Calculated properties

With MACE-MPA-0 (machine-learned potential), we obtain for In2Ge2ScGaTe6 [C2] (remark: doubtful: the cell and its end members may not have kept one structure) a ΔE_mix vs. Imm2 InGeGaTe₃ and Imm2 InGeScTe₃ of -2.422 meV/atom.